Simulation summary

At the GGA-PBEsol level, a substitutional tantalum impurity at the tin site (Ta_{Sn}) in ordered HfSn0.5Ge0.5O4 in Pm, #6 (1-in-4 replacement) (remark: doubtful: the moment doesn't fit the electron count, so bands are partly filled on this k-mesh) shows a net spin magnetic moment per cell of 0.509 μB and a maximum local spin moment of 0.090 μB. At the LDA level, a substitutional nitrogen impurity at the oxygen site (N_{O}) in KCdCO3F in P-6c2, #188 (1-in-18 replacement) shows a net spin magnetic moment per cell of 1 μB and a maximum local spin moment of 0.653 μB. At the GGA-PBEsol level, Y substituting for Ti in TiO2-II in Pbcn (1 in 8) shows a net spin magnetic moment per cell of 0.945 μB and a maximum local spin moment of 0.122 μB. According to r²SCAN+rVV10, a substitutional selenium impurity at the indium site (Se_{In}) in wolframite-type InNbO4 (1-in-4 replacement) has a net spin magnetic moment per cell of 1 μB. At the MS2 level, a substitutional tellurium impurity at the chlorine site (Te_{Cl}) (site 3 of 4) in SrCl4 in P-1, #2 (1-in-24 replacement) shows a net spin magnetic moment per cell of 1 μB and a maximum local spin moment of 0.461 μB. At the GGA-PBEsol level, a substitutional arsenic impurity at the selenium site (As_{Se}) in AgIn5S4Se4 in P-42m, #111 (1-in-8 replacement) (remark: doubtful: the k-mesh, or the interpolation on it, may be too coarse) shows a net spin magnetic moment per cell of 0.319 μB and a maximum local spin moment of 0.086 μB. According to r²SCAN, a substitutional chromium impurity at the zinc site (Cr_{Zn}) in ZnGa2O4 in I4_1/amd, #141 (1-in-4 replacement) has a net spin magnetic moment per cell of 3.959 μB. At the PBEsol+SOC level, Mo substituting for Mg in wurtzite MgTe in P63mc (1 in 24) shows a net spin magnetic moment per cell of 3.998 μB, a maximum local spin moment of 2.901 μB and a magnitude of the largest atomic orbital magnetic moment of 0.021 μB. According to r²SCAN, a neutral Zr interstitial in Ba2ZrTiO6 in P4mm (30-atom cell) has a net spin magnetic moment per cell of 2 μB. At the HSE level, a neutral oxygen interstitial (O_{i}) in KAgSiF6 in P312, #149 (27-site supercell) shows a net spin magnetic moment per cell of 2 μB and a maximum local spin moment of 1.136 μB. According to HSE, a substitutional gallium impurity at the copper site (Ga_{Cu}) (site 1 of 2) in Ba2Cu3O4Br2 in Fmmm, #69 (1-in-9 replacement) has a net spin magnetic moment per cell of 7 μB and a maximum local spin moment of 0.717 μB. At the r²SCAN level, a substitutional niobium impurity at the tin site (Nb_{Sn}) in wurtzite-stannite Cu2ZnSnS4 (1-in-4 replacement) shows a net spin magnetic moment per cell of 1 μB and a maximum local spin moment of 0.662 μB. According to r²SCAN, a neutral cobalt vacancy (V_{Co}) in CdCoC2O6 in R-3, #148 (40-site supercell) (remark: doubtful) has a net spin magnetic moment per cell of 11 μB and a maximum local spin moment of 2.945 μB. According to GGA-PBEsol, a neutral S vacancy in H2ZnSO5 in C2/c (36-atom cell) has a net spin magnetic moment per cell of 6 μB and a maximum local spin moment of 1.404 μB. According to GGA-PBEsol, a substitutional sulfur impurity at the fluorine site (S_{F}) in Fr2NaRhF6 in Fm-3m, #225 (1-in-18 replacement) (remark: doubtful) has a net spin magnetic moment per cell of 0.333 μB and a maximum local spin moment of 0.151 μB. According to HSE, a substitutional cadmium impurity at the aluminum site (Cd_{Al}) in Ga5AlP2Sb4 in P3m1, #156 (1-in-4 replacement) (remark: doubtful) has a net spin magnetic moment per cell of 0.000 μB and a maximum local spin moment of 0.000 μB.